Computed values

* amorphous phase of In-Ga-Zn-O with 1:2:1 cation stoichiometry, O atom (bonded to 3 Ga; 3.17 Å from the defect) at an O vacancy (charge +2; the missing O was bonded to 2 Ga and 1 Zn; nearest metals Zn at 2.1 Å, Ga at 2.3 Å, Ga at 2.9 Å, Ga at 3.0 Å and Zn at 3.7 Å): r²SCAN (remark: not checked against measurements; a learned potential made the glass; without the cell's charged background, about 0.2 eV higher per unit of positive charge; with the core hole its sign may differ) O 1s XPS binding energy shift (initial-state approximation) referenced to the mean of all O sites in the defect-free film -0.24 eV, defect-induced initial-state shift in the O 1s binding energy of the same atom -0.10 eV
* monoclinic ZrO2 in P21/c, C on O's site next to N on O's site, charge 0, spin 1/2, on the O site with 4 Zr at a mean 2.21 Å and the O site with 3 Zr at a mean 2.09 Å, about C1 symmetry, nucleus: Zr with 5 O at 2.05 to 2.20 Å, 1 N at 2.11 Å and 1 C at 2.17 Å, 2.11 Å from the atom with the most spin: HSE (remark: this charge is never the stable one) site spin magnetisation (Voronoi-cell integration) -0.001 electrons, spin-up minus spin-down s occupation in the atom's PAW sphere -0.001 electrons, atomic d spin population ρd (PAW sphere) -0.002 electrons, f-electron spin density integrated over the atomic PAW sphere 0.001 electrons